Calculations on a scandium-site vacancy (V_Sc) in ScAl (#221) with DFT (PBEsol) (remark: the same calculation in r2SCAN missed its lab check on diffusion in compounds) yield a migration barrier of 1.60 eV and an activation energy of diffusion, formation plus migration (stoichiometric crystal at 300 °C) of 2.37 eV.
Calculations on N migration by the interstitial mechanism in Ta (Im-3m) (path: the lowest for long-range travel) with RPBE yield a migration barrier of 1.39 eV.
Calculations on Ti migration by the interstitial mechanism in TaSi2 (P6222) with r2SCAN meta-GGA (remark: not checked against measurements) yield a migration barrier (along [001]) of 0.61 eV, a migration barrier (in all three dimensions) of 0.73 eV and a solution energy at the highest saddle (against bulk Ti) of 5.17 eV.
Calculations on Al–vacancy pair on the Ca sublattice in Al₄Ca (#139) with r2SCAN meta-GGA (remark: this method missed its lab check on diffusion in compounds; a lower path may exist) yield a migration barrier (in the basal plane) of 1.87 eV and an activation energy of diffusion, formation plus migration (in the basal plane, stoichiometric crystal at 300 °C) of 3.57 eV.
With DFT (PBEsol), we obtain for vacancy-mediated gallium diffusion on the iridium sublattice in Ir (iridium) (path: the lowest for long-range travel) a migration barrier of 2.53 eV.
With PBEsol on r²SCAN geometries, we obtain for Li migration by the vacancy mechanism in NiAl (Pm-3m) (on Ni's site, paired with a vacancy of Ni) (remark: not checked against measurements; an upper bound; activation energies built on it missed their lab check) a migration barrier (in all three dimensions) of 2.71 eV and a top of the highest hop in which the guest moves (above the lowest guest-vacancy pair) of 1.77 eV.
With RPBE, we obtain for interstitial Si in CoSi (P213) (remark: the same calculation in r2SCAN missed its lab check on diffusion in compounds; its lowest form is Si on Co's site plus Co interstitial) a migration barrier of 0.69 eV, an activation energy of diffusion, formation plus migration (stoichiometric crystal at 300 °C) of 6.51 eV, a migration barrier counted from the lowest metastable state on its path of 0.16 eV and a saddle-point energy relative to the unreconstructed defect of 0.17 eV.
Calculations on N migration by the interstitial mechanism in zinc-blende GaP (F-43m) (path: the lowest for long-range travel, charge 0) with HSE06 hybrid DFT (remark: not checked against measurements) yield a migration barrier of 1.47 eV, a migration volume (positive if pressure raises the barrier) of -0.8 Å³, a slope of the migration barrier with tensile biaxial strain in the (001) plane (minimum over orientations) of -49 meV/%, a slope of the migration barrier with tensile biaxial strain in the (001) plane (maximum over orientations) of 114 meV/%, a slope of the migration barrier with tensile strain under uniaxial stress along [110] (minimum over orientations) of -24 meV/% and a slope of the migration barrier with tensile strain under uniaxial stress along [110] (maximum over orientations) of 72 meV/%.
Calculations on diffusion of the Ni self-interstitial along the coincidence interface of NiAl(110) with bcc Ta(110) (CSL-type match of 2:3 surface cells, in-plane rotation 0°, Ta strain 0.1% and 0.1%) with r2SCAN meta-GGA (remark: this method missed its lab check; an idealized interface; a path might leave an antisite behind; may depend on the cell's width) yield a migration barrier (along [1-10]) of 2.27 eV, a migration barrier in the easiest direction minus the bulk's of 0.26 eV and a migration barrier in the easiest direction minus the bulk's, plus the segregation energy of -2.88 eV.
With r2SCAN meta-GGA, we obtain for diffusion of interstitial gallium in TiSi₂ (titanium disilicide) (#70) (lattice constants ordered as a < b < c) (remark: not checked against measurements) a migration barrier (along [100]) of 0.51 eV, a migration barrier (in all three dimensions) of 0.59 eV, a solution energy at the highest saddle (against bulk Ga) of 3.22 eV, an energy of the true interstitial above the lowest form, where it takes a host atom's site of 0.20 eV and a migration barrier as a true interstitial, never resting on a host atom's site of 0.38 eV.
With PBEsol on r²SCAN geometries, we obtain for vacancy-mediated migration of aluminum in Os (osmium) (#194) (Os-site substitutional–vacancy pair, vacancy also on the Os site) (remark: not checked against measurements) a migration barrier (within the (001) plane) of 3.10 eV, a upper bound on the migration barrier (in all three dimensions) of 3.17 eV, a top of the highest hop in which the guest moves (above the lowest guest-vacancy pair) of 0.89 eV and a solute-vacancy binding energy (positive if they attract) of 0.40 eV.
With DFT (PBEsol), we obtain for V_Ru-V_Si divacancy in Ru₂Si (#62) (remark: the same calculation in r2SCAN missed its lab check on diffusion in compounds; its lowest form is 2 × Ru vacancy plus Ru on Si's site; a lower path may exist) a migration barrier (along a) of 2.09 eV, an activation energy of diffusion, formation plus migration (along a, stoichiometric crystal at 300 °C) of 5.82 eV, a migration barrier counted from the lowest metastable state on its path (along a) of 1.63 eV, a saddle-point energy relative to the unreconstructed defect (along a) of 1.48 eV, a migration barrier (along b) of 2.01 eV and an activation energy of diffusion, formation plus migration (along b, stoichiometric crystal at 300 °C) of 5.73 eV.
With RPBE, we obtain for an aluminum-site vacancy (V_Al) in Al₃Li (#221) (remark: the same calculation in r2SCAN missed its lab check on diffusion in compounds; its lowest form is Li vacancy plus Li on Al's site) a migration barrier of 0.67 eV, an activation energy of diffusion, formation plus migration (stoichiometric crystal at 300 °C) of 1.49 eV and a saddle-point energy relative to the unreconstructed defect of 0.62 eV.
Calculations on vacancy-mediated migration of silicon in NbN (niobium nitride) (#187) (Nb-site substitutional–vacancy pair, vacancy also on the Nb site) with PBEsol on r²SCAN geometries (remark: not checked against measurements; activation energies built on it missed their lab check) yield a migration barrier (within the (001) plane) of 3.31 eV, a upper bound on the migration barrier (in all three dimensions) of 3.86 eV and a top of the highest hop in which the guest moves (above the lowest guest-vacancy pair) of 3.31 eV.
With HSE06 hybrid DFT, we obtain for diffusion of interstitial oxygen in β-silicon nitride (path: the lowest for long-range travel along one line, charge 0) (remark: not checked against measurements) a migration barrier of 1.35 eV, a migration volume (positive if pressure raises the barrier) of 1.9 Å³, a slope of the migration barrier with tensile biaxial strain in the (001) plane of -30 meV/%, a slope of the migration barrier with tensile strain under uniaxial stress along [100] (minimum over orientations) of -38 meV/% and a slope of the migration barrier with tensile strain under uniaxial stress along [100] (maximum over orientations) of 38 meV/%.
Calculations on diffusion of interstitial hydrogen in wurtzite beryllium oxide (#186) (path: the lowest for long-range travel within one plane, charge +1) with HSE06 hybrid DFT (remark: not checked against measurements) yield a migration barrier of 0.74 eV.
Calculations on vacancy-mediated migration of silver in TiC (titanium carbide) (#225) (C-site substitutional–vacancy pair, vacancy also on the C site) with r2SCAN meta-GGA (remark: not checked against measurements; activation energies built on it missed their lab check) yield a migration barrier (in all three dimensions) of 3.12 eV and a top of the highest hop in which the guest moves (above the lowest guest-vacancy pair) of 1.72 eV.
Calculations on diffusion of interstitial magnesium in c-indium oxide (path: the lowest for long-range travel, charge +2) with HSE06 hybrid DFT (remark: not checked against measurements) yield a migration barrier of 1.08 eV, a migration volume (positive if pressure raises the barrier) of 6.4 Å³, a slope of the migration barrier with tensile biaxial strain in the (001) plane (minimum over orientations) of -122 meV/%, a slope of the migration barrier with tensile biaxial strain in the (001) plane (maximum over orientations) of -25 meV/%, a slope of the migration barrier with tensile strain under uniaxial stress along [110] (minimum over orientations) of -96 meV/% and a slope of the migration barrier with tensile strain under uniaxial stress along [110] (maximum over orientations) of 58 meV/%.
With RPBE on r²SCAN geometries, we obtain for vacancy-mediated migration of germanium in MoSi₂ (molybdenum disilicide) (#139) (Si-site substitutional–vacancy pair, vacancy also on the Si site) (remark: not checked against measurements; activation energies built on it missed their lab check) a migration barrier (within the (001) plane) of 0.66 eV, a upper bound on the migration barrier (in all three dimensions) of 1.33 eV and a top of the highest hop in which the guest moves (above the lowest guest-vacancy pair) of 0.40 eV.
With DFT (PBEsol), we obtain for the Al vacancy at the C15-Al₂Ca(111) surface with Ca termination (most stable rearrangement of the surface atoms found with 1×1 periodicity) (remark: the same calculation in r2SCAN missed its lab check on pure metals' adatoms; this form of the face wouldn't be stable in equilibrium) a migration barrier of 2.37 eV and an activation energy of diffusion, formation plus migration (stoichiometric crystal at 300 °C) of 3.58 eV.
With r2SCAN meta-GGA, we obtain for vacancy-mediated migration of ruthenium in Ti₃SiC₂ (titanium silicon carbide) (#194) (Si-site substitutional–vacancy pair, vacancy also on the Si site) (remark: not checked against measurements; a lower path may be missing; activation energies built on it missed their lab check) a migration barrier (within the (001) plane) of 0.76 eV and a top of the highest hop in which the guest moves (above the lowest guest-vacancy pair) of 0.63 eV.
Calculations on the tantalum self-interstitial (Taᵢ) in Al₃Ta (tantalum trialuminide) (#139) (Al3Ti-type structure) with r2SCAN meta-GGA (remark: this method missed its lab check on diffusion in compounds; its lowest form is Ta on Al's site plus Al interstitial) yield a migration barrier (in the basal plane) of 2.37 eV, an activation energy of diffusion, formation plus migration (in the basal plane, stoichiometric crystal at 300 °C) of 7.83 eV, a migration barrier counted from the lowest metastable state on its path (in the basal plane) of 1.74 eV, a saddle-point energy relative to the unreconstructed defect (in the basal plane) of 0.60 eV, a migration barrier (along c) of 2.50 eV and an activation energy of diffusion, formation plus migration (along c, stoichiometric crystal at 300 °C) of 7.96 eV.
With PBEsol on r²SCAN geometries, we obtain for vacancy-mediated migration of copper in Nb (niobium) (#229) (Nb-site substitutional–vacancy pair, vacancy also on the Nb site) (remark: not checked against measurements) a migration barrier (in all three dimensions) of 1.06 eV, a top of the highest hop in which the guest moves (above the lowest guest-vacancy pair) of 1.06 eV and a solute-vacancy binding energy (positive if they attract) of 0.30 eV.
Calculations on Zr migration by the interstitial mechanism in 4H-SiC (P63mc) (path: the lowest for long-range travel within one plane, charge 0) with HSE06 hybrid DFT (remark: a change of spin could lower the barrier; not checked against measurements) yield a migration barrier of 2.02 eV and a migration volume (positive if pressure raises the barrier) of 0.4 Å³.
Calculations on vacancy-mediated migration of ruthenium in Ta₂C (tantalum hemicarbide) (#164) (Ta-site substitutional–vacancy pair, vacancy also on the Ta site) with optB86b-vdW on r²SCAN geometries (remark: not checked against measurements; a structure wasn't relaxed in its final electronic state; activation energies built on it missed their lab check) yield a migration barrier (within the (001) plane) of 2.78 eV, a upper bound on the migration barrier (in all three dimensions) of 3.38 eV and a top of the highest hop in which the guest moves (above the lowest guest-vacancy pair) of 2.78 eV.
With r2SCAN meta-GGA, we obtain for V_Si on Si-terminated C40-NbSi₂(101̄0) (most stable rearrangement of the surface atoms found with 1×1 periodicity) (remark: this method missed its lab check on pure metals' adatoms) a migration barrier (along [010]) of 0.96 eV, an activation energy of diffusion, formation plus migration (along [010], stoichiometric crystal at 300 °C) of 1.32 eV, a migration barrier (across [010]) of 2.40 eV and an activation energy of diffusion, formation plus migration (across [010], stoichiometric crystal at 300 °C) of 2.75 eV.
Calculations on an aluminum-site vacancy (V_Al) in OsAl (#221) with r2SCAN meta-GGA (remark: this method missed its lab check on diffusion in compounds; its lowest form is Os vacancy plus Os on Al's site; uses lower magnetic states in which it wasn't relaxed) yield a migration barrier of 3.15 eV, an activation energy of diffusion, formation plus migration (stoichiometric crystal at 300 °C) of 5.32 eV and a saddle-point energy relative to the unreconstructed defect of 1.81 eV.
With r2SCAN meta-GGA, we obtain for vacancy-mediated migration of molybdenum in Cu (copper) (#225) (Cu-site substitutional–vacancy pair, vacancy also on the Cu site) (remark: not checked against measurements) a migration barrier (in all three dimensions) of 0.85 eV, a top of the highest hop in which the guest moves (above the lowest guest-vacancy pair) of 0.85 eV and a solute-vacancy binding energy (positive if they attract) of 0.05 eV.
With HSE06 hybrid DFT, we obtain for diffusion of interstitial boron in tetragonal germanium dioxide (path: the lowest for long-range travel along one line, charge +3) (remark: not checked against measurements) a migration barrier of 1.08 eV, a migration volume (positive if pressure raises the barrier) of 2.0 Å³, a slope of the migration barrier with tensile biaxial strain in the (001) plane of -99 meV/%, a slope of the migration barrier with tensile strain under uniaxial stress along [100] (minimum over orientations) of -71 meV/% and a slope of the migration barrier with tensile strain under uniaxial stress along [100] (maximum over orientations) of 16 meV/%.
Calculations on Mo migration by the interstitial mechanism in CoSi2 (Fm-3m) with r2SCAN meta-GGA (remark: not checked against measurements) yield a migration barrier (in all three dimensions) of 2.86 eV and a solution energy at the highest saddle (against bulk Mo) of 3.19 eV.
Calculations on vacancy-mediated migration of manganese in WC (tungsten carbide) (#187) (C-site substitutional–vacancy pair, vacancy also on the C site) with optB86b-vdW on r²SCAN geometries (remark: not checked against measurements; activation energies built on it missed their lab check) yield a migration barrier (within the (001) plane) of 3.24 eV and a upper bound on the migration barrier (in all three dimensions) of 5.09 eV.
Calculations on the Ta adatom on the Si/Ta-terminated (101) surface of CuAl₂-type Ta₂Si (bulk-terminated, minimum-surface-energy termination) with r2SCAN meta-GGA (remark: this method missed its lab check on pure metals' adatoms; its lowest form is Ta on Si's site plus Si adatom; this ideal face wouldn't be stable in equilibrium) yield a migration barrier (along [-1-11]) of 1.61 eV, an activation energy of diffusion, formation plus migration (along [-1-11], stoichiometric crystal at 300 °C) of 1.92 eV and a migration barrier counted from the lowest metastable state on its path (along [-1-11]) of 1.37 eV.